Simulation summary

- CdInAsS (R3m), +1.5% uniaxial strain along [0001], other dimensions held: B3PW91 calculated band gap E_g 0.97 eV